Crystal	Case	Method	Remark	Result
Ru(0001)-(1×1)-H with H in all fcc hollows	surface Ru atom (bonded to 2 H and 9 Ru, and to 2 C of the adsorbate; 0.3 Å above the adsorbate-free surface's top heavy atom) beside intact adsorbed 3-hexyne, surface coverage 0.99 nm⁻²	PBEsol ΔSCF on r2SCAN+rVV10 geometries	its lab check passed, but had no case like this; at best metastable, as a reacted form is lower; a bond of the surface opens	EB(Ru 3d5/2) (EF = 0, calibrated to one experimental line) 279.96 eV; ΔBE(Ru 3d5/2) vs. the substrate peak -0.04 eV
bare RuAl(110)	surface Ru atom (bonded to H, 6 Al and 4 Ru, and to C of the adsorbate; 0.1 Å above the adsorbate-free surface's top heavy atom) beside reacted SiMe3Cl (split into C2H6Si (on Ru), CH3 (on Ru) and Cl (on Al and Ru)), coverage 1.00 per nm²	r2SCAN ΔSCF on r2SCAN+rVV10 geometries	its lab check passed, but had no case like this; its calibration, in a metal, may not carry over; other products may be lower	EB(Ru 3d5/2) (EF = 0, calibrated to one experimental line) 278.79 eV